First-principles data

Ti5Ge3 in P-31m, germanium-site tin (Sn_Ge), site fraction 1/18 by vdW-DF3-opt1 (remark: doubtful: it includes the strain energy of another functional's geometry) -> substitution energy 1.20 eV
FeCo5Ga2 in I4/mmm, Li substituting for Ga, 1 in 8 by PET-OMat-S (machine-learned potential) -> substitution energy 0.45 eV
cubic Laves phase TaCr2, chromium-site ruthenium (Ru_Cr), site fraction 1/16 by PBEsol -> substitution energy 0.01 eV
K2ScTlI6 in R3, iodine-site bromine (Br_I) (site 2 of 2), site fraction 1/24 by LDA (remark: doubtful: it includes the strain energy of another functional's geometry) -> substitution energy -0.52 eV
Ni4AgIn in F-43m, silver-site palladium (Pd_Ag), site fraction 1/4 by AM05 (remark: not the ground state; doubtful: it includes the strain energy of another functional's geometry) -> substitution energy -0.62 eV
Cd4Hg2Se5Te in P3m1, mercury-site gallium (Ga_Hg) (site 2 of 2), site fraction 1/6 by r²SCAN+D3(BJ) (remark: doubtful: it includes the strain energy of another functional's geometry) -> substitution energy -0.39 eV
Lu2Si2O7 in C2/m, Ni substituting for Si, 1 in 6 by r²SCAN -> substitution energy 8.86 eV
Si3CGe2 in C2221, carbon-site tin (Sn_C), site fraction 1/4 by PBEsol -> substitution energy 1.32 eV
Ca2PtPd in P4/mmm, palladium-site silver (Ag_Pd), site fraction 1/8 by r²SCAN -> substitution energy 0.57 eV
BeTe in F-43m, Br substituting for Te, 1 in 27 by MACE-MPA-0 (machine-learned potential) -> substitution energy 0.54 eV
SrLaAsSe in R3m, selenium-site bromine (Br_Se), site fraction 1/7 by BLYP (remark: doubtful: it includes the strain energy of another functional's geometry) -> substitution energy 0.44 eV
Ca2GdO3 in C2/m, calcium-site hafnium (Hf_Ca), site fraction 1/8 by PET-OMat-S (machine-learned potential) -> substitution energy 1.57 eV
stannite CZTS, tin-site palladium (Pd_Sn), site fraction 1/4 by r²SCAN+rVV10 -> substitution energy 1.68 eV
Hf2ZrIrN in Cmcm, iridium-site ruthenium (Ru_Ir), site fraction 1/6 by HSE06 -> substitution energy 0.91 eV
rubidium calcium hydride in Pm-3m, calcium-site yttrium (Y_Ca), site fraction 1/8 by PET-OMat-S (machine-learned potential) -> substitution energy 0.27 eV
ZrMoN2 in R-3, zirconium-site niobium (Nb_Zr) (site 2 of 2), site fraction 1/12 by optB88-vdW (remark: doubtful: it includes the strain energy of another functional's geometry) -> substitution energy 0.85 eV